revTPSS run on ScTaO4 (P-1), (010) surface, 5.1 Å film finished: conduction band minimum below the vacuum level = 1.06 eV
DFT-PBEsol run on α-ditantalum carbide, (10-10) face, 13.5 Å slab finished: density of states within about 0.2 eV of the Fermi energy = 0.652 states/eV per atom
DFT-r2SCAN run on AlB2-type scandium diboride (P6/mmm), (10-11) face, 10.7 Å slab finished: density of states within about 0.2 eV of the Fermi energy = 0.315 states/eV per atom
DFT-PBEsol run on CdHgSeTe (R3m), In substituting for Cd, 1 in 7 finished: substitution energy E_sub = 0.61 eV
PBE+D3(BJ) run on HfTe4Ti (P-3m1), Nb_Hf defect, substituted fraction x = 1/4 finished: a = 3.757 angstrom, c-axis length = 12.93 angstrom, mean dopant-site bond length (CN = 6) = 2.818 angstrom, relative change in volume per atom = -1.802 %
PBE+U run on Ca2Mn3O8 (C2/m) (remark: not the ground state) finished: magnetic moment per atom = 0.69 μB per atom
DFT-PBEsol run on Co6Cu (R-3m), (11-20) surface, 4.9 Å film finished: magnetic moment per atom = 1.47 μB per atom
optB88-vdW run on C6Hf2NbTa3 (Pm), Hf_Ta⁰ defect (site 3 of 3), 24 atoms per supercell finished: density of states within about 0.4 eV of the Fermi energy = 0.272 states/eV per atom
DFT-PBE run on Co3Ga (P6_3/mmc), (0001) face, 8.1 Å slab finished: magnetic moment per atom = 1.06 μB per atom
DFT-PBE run on GeNi2Si (P2_1) finished: density of states within about 0.2 eV of the Fermi energy = 0.357 states/eV per atom
DFT-PBE run on Ge3N8Sn3 (P-6) finished: compression modulus = 101 GPa
MACE-MPA-0 (machine-learned potential) run on GeHfMg2O6 (Cm) (remark: doubtful: it relaxed to a cell whose proportions differ from the given one's by over 8%) finished: compression modulus = 121 GPa
PBE+D4 run on AgAuIn (F-43m) finished: density of states within about 0.2 eV of the Fermi energy = 0.383 states/eV per atom, average vF = 11.46 10⁵ m/s
DFT-PBEsol run on GeSiW (I4mm), Hf_W defect, substituted fraction x = 1/9 finished: density of states within about 0.4 eV of the Fermi energy = 0.245 states/eV per atom
DFT-r2SCAN run on Ni2CuSn (Ama2), (100) surface, 4.2 Å film finished: work function φ = 4.65 eV
DFT-PBE run on F6NaRbTi (F-43m), (110) face, 12.0 Å slab finished: conduction band minimum below the vacuum level = 3.95 eV
PBE+D3 run on In3Te4 (R-3m) finished: calculated bandgap = 0.00 eV
DFT (LDA) run on YScInN3 (P3m1), neutral Y vacancy, 24-atom cell (remark: doubtful) finished: M_tot per cell = 0.160 Bohr magnetons, largest local magnetic moment (spin contribution) = 0.058 Bohr magnetons
DFT-PBE run on Mn3SnN (R-3m), C substituting for N, 1 in 6 finished: density of states within about 0.4 eV of the Fermi energy = 0.733 states/eV per atom, M_tot per cell = 0.000 Bohr magnetons, largest local magnetic moment (spin contribution) = 2.276 Bohr magnetons
MACE-MPA-0 (machine-learned potential) run on PdNi3GeSi (P21/m) finished: volume per atom = 12.3 Å³/atom
PBE+D3(BJ) run on HfSe4Ta (C2/m) finished: E_form = -1.04 eV per atom
DFT (LDA) run on theophrastite (H2NiO2), N_O defect, 8.33% N doping, +0.75% biaxial strain in the (0001) plane finished: M_tot per cell = 11 Bohr magnetons, largest local magnetic moment (spin contribution) = 1.572 Bohr magnetons
r2SCAN+D3(BJ) run on NbS4Ti (P-6m2), Nb_Ti⁰ defect, 24 atoms per supercell (remark: doubtful: the cells may differ in a second way, such as a distortion that only some of them made, so their differences needn't come from the stated change) finished: density of states within about 0.4 eV of the Fermi energy = 0.590 states/eV per atom
revPBE+D3(BJ)+SOC run on PbSiCS (R3m) finished: conduction-band effective mass = 0.26 m_e
DFT-PBE run on LiGe (I41/a), (110) surface, 10.5 Å film finished: density of states within about 0.2 eV of the Fermi energy = 0.275 states/eV per atom
DFT-PBE run on O4TiV (Cm) finished: average distance from V to its 5 nearest neighbors = 1.907 angstrom, average distance from Ti to its 5 nearest neighbors = 1.934 angstrom
DFT-PBE run on GeO12Si4Sn (C222) finished: calculated bandgap = 3.67 eV
DFT-PBEsol run on Ba5SrO6 (C2/m), neutral O vacancy (next to 4 Ba and 2 Sr), 24-atom cell, from the pure elements finished: formation energy E_f = 5.76 eV
DFT-PBEsol run on trigonal kalsilite (AlKO4Si) finished: calculated largest energy gap near the Fermi level = 4.525 eV, calculated energy separation between the highest filled and lowest empty states = 4.525 eV
PET-OMat-S (machine-learned potential) run on Cs2SnI6 (Fm-3m) finished: VRH shear modulus G = 2.48 GPa, aggregate Young's modulus Y (VRH) = 6.51 GPa, second-order elastic constant C11 = 7.82 GPa, second-order elastic constant C12 = 4.75 GPa, second-order elastic constant C44 = 3.43 GPa, Poisson's ratio (Hill) = 0.312
PET-OMat-S (machine-learned potential) run on BiGe2SbTe5 (Cm), (010) face, 9.1 Å slab finished: surface energy γ = 0.13 J m⁻²
PBE0 run on GeSi5 (P3m1), neutral Ge interstitial, 36-atom cell finished: calculated largest energy gap near the Fermi level = 1.078 eV, calculated energy separation between the highest filled and lowest empty states = 1.078 eV